- [MoCl$_6$]2- (solvent: water), octahedral, S = 1: B3LYP-D4/C-PCM with 12 explicit outer waters (remark: a species may have a lower form) Mo–Cl bond length (avg.) 2.415 Å, H-bond count with outer waters (solute as donor) 0.00, number of HOH···solute hydrogen bonds from the outer waters 8